Within MS1, the (1 1 0) cubic VWMoRu surface [F-43m, #216] (slab thickness = 8.7 Å) is found to have a WF of 4.7 eV.
Within HSE06, a (001) slab of La5P4As (approx. thickness: 11 Å, orientation: {110} (parent cubic basis)) is found to have an electronic density of states near the Fermi level (within about 0.2 eV) of 0.194 states/eV per atom.
the (0 0 1) orthorhombic Sr2Pd surface [Pnma, #62] (slab thickness = 14.5 Å) was studied in PBEsol, where its electronic density of states near the Fermi level (within about 0.4 eV) equals 0.566 states/eV per atom.
Al2SnTe [I-42d] was studied in HSE06, where its theoretical widest band gap in the vicinity of the Fermi level equals 1.654 eV and its theoretical E_gap (HOMO-LUMO) equals 1.654 eV.
Within HSE06, the (0 1 0) orthorhombic HfNb11 surface [Cmmm, #65] (slab thickness = 13.9 Å) is found to have an electronic density of states near the Fermi level (within about 0.2 eV) of 1.039 states/eV per atom.
Silver on the iridium site in rhombohedral La2MnIr3 [R-3m, #166] (1 of 12 replaced) was studied in r2SCAN, where its substitution energy equals 1.3 eV.
Within HSE06, the (1 1 0) tetragonal RuRh2Pd surface [P4/mmm, #123] (slab thickness = 5.7 Å) is found to have a theoretical electronic band gap of 0.0 eV.
Within LDA, orthorhombic GeSiO4 [Pmmm, #47] is found to have a theoretical widest band gap in the vicinity of the Fermi level of 3.123 eV and a theoretical E_gap (HOMO-LUMO) of 3.123 eV.
the (0 0 1) orthorhombic YAgSe2 surface [P212121, #19] (slab thickness = 13.6 Å) was studied in r2SCAN+rVV10+SOC, where its electron affinity (EA) equals 4.5 eV.
Within PBEsol, the (1 1 1) cubic Ni2As surface [Fm-3m, #225] (slab thickness = 9.3 Å) is found to have a theoretical electronic band gap of 0.0 eV.
Within r2SCAN+D3(BJ)-ATM, the (1 0 0) tetragonal MgSc2Ge2 surface [P4/mbm, #127] (slab thickness = 13.9 Å) is found to have a theoretical electronic band gap of 0.0 eV.
Within PBEsol, Sr5CaSe6 [P-62m] is found to have an energy relative to the composition-weighted average of CaSe and SrSe in their P63/mmc forms of 6.006 meV/atom and a hole conductivity effective mass (directional harmonic mean) of 0.332 mₑ.
orthorhombic HfZr2ZnP [Cmc21, #36] was studied in GAM (remark: doubtful: it relaxed to a cell whose proportions differ from the given one's by over 8%), where its electronic density of states near the Fermi level (within about 0.4 eV) equals 0.690 states/eV per atom and its energy relative to the composition-weighted average of Zr3ZnP and Hf3ZnP in their Cmcm forms equals -3.726 meV/atom.
A neutral aluminum vacancy defect in triclinic La3Ga3Al [P-1, #2] (28-atom simulation cell) was studied in PBEsol, where its electronic density of states near the Fermi level (within about 0.4 eV) equals 0.734 states/eV per atom.
Within GAM, tetragonal HfNbAg [P4/nmm, #129] is found to have a C33 of 146.2 GPa, a C44 of 80.05 GPa, a Poisson's ratio (Hill) of 0.295, a polycrystalline longitudinal sound velocity of 4.246 km/s, a transverse elastic wave velocity in the polycrystal of 2.288 km/s and a Debye temperature derived from elastic moduli of 282.3 K.
monoclinic Sb3AsSe8 [Cm, #8] was studied in rev-vdW-DF2, where its average electron effective mass equals 0.27 mₑ.
the (0001) rhombohedral Ti3Mo2 surface [R-3m, #166] (slab thickness = 4.6 Å) was studied in WC, where its WF equals 3.2 eV.
Within r2SCAN, a neutral chromium vacancy defect (6-fold site) in tetragonal MgCr5S8 [I-4m2, #119] (relative to the pure elements, supercell of 28 atoms) is found to have a formation enthalpy of 4.1 eV.
the (1 1 0) tetragonal Ti2TaBi surface [P4/mmm, #123] (slab thickness = 7.4 Å) was studied in HSE06, where its WF equals 4.3 eV.
Within LDA, the (0 1 0) monoclinic Ag2Al surface [P21/m, #11] (slab thickness = 6.0 Å) is found to have a WF of 4.4 eV.
Within PBEsol, GdZnPO [R-3m] is found to have a highest spin moment of any atom of 6.834 μB.
Within LDA, the (11-20) rhombohedral KIrS2 surface [R-3m, #166] (slab thickness = 7.4 Å) is found to have an electron affinity (EA) of 3.4 eV.
Within WC, a neutral cadmium vacancy defect in a sheet of VCdI4 (relative to the pure elements, supercell of 36 atoms) (remark: doubtful: it includes the strain energy of another functional's geometry) is found to have a formation enthalpy of 1.0 eV.
A (001) film of Hf4VC5 (about 11 Å thick ({100} on the underlying cubic axes), with Si for the outermost C) was studied in mBEEF (remark: doubtful), where its electronic density of states near the Fermi level (within about 0.2 eV) equals 0.455 states/eV per atom.
Within HSE06, trigonal InGaAlAs3 [P3m1, #156] is found to have a theoretical widest band gap in the vicinity of the Fermi level of 0.991 eV and a theoretical E_gap (HOMO-LUMO) of 0.991 eV.
monoclinic PbGe3O8 [P2, #3] was studied in PBEsol, where its average electron effective mass equals 0.15 mₑ.
Within MACE-MPA-0 (machine-learned potential), tetragonal Co4Pt5Ni4 [I4/m, #87] is found to have a C44 of 123.3 GPa, a Poisson's ratio (Hill) of 0.324, a polycrystalline longitudinal sound velocity of 4.920 km/s, a transverse elastic wave velocity in the polycrystal of 2.513 km/s and a Debye temperature derived from elastic moduli of 356.1 K.
rhombohedral Zr4Ti2NbN7 [R-3m, #166] was studied in MACE-MPA-0 (machine-learned potential), where its shear modulus (VRH average) equals 125.7 GPa, its isotropic Young's modulus in the Voigt–Reuss–Hill (VRH) scheme equals 325.2 GPa, its C11 equals 420.5 GPa, its C12 equals 169.9 GPa, its C13 equals 198.4 GPa and its C33 equals 386.5 GPa.
Within PBEsol, lead on the arsenic site (site 4 of 4) in triclinic Zr7As4 [P-1, #2] (1 of 16 replaced) is found to have a substitution energy of 2.6 eV.
MgZrPd [P31m] was studied in r2SCAN+SOC, where its electronic density of states near the Fermi level (within about 0.4 eV) equals 0.791 states/eV per atom.
Antimony on the tantalum site in orthorhombic TaWN2 [Cmc21, #36] (1 of 8 replaced) was studied in r2SCAN, where its cell parameter a equals 5.813 Å, its cell parameter along the b axis equals 5.838 Å, its unit-cell edge length c equals 5.048 Å, its average distance from the impurity site to the 6 nearest atoms equals 2.376 Å and its volume change per atom equals 2.300 %.
Within MACE-MPA-0 (machine-learned potential), a neutral magnesium-on-gold antisite (next to 6 Au, 1 Ga and 7 Mg) in monoclinic Mg5Au6Ga [C2/m, #12] (relative to the pure elements, supercell of 24 atoms) is found to have a formation enthalpy of 0.6 eV.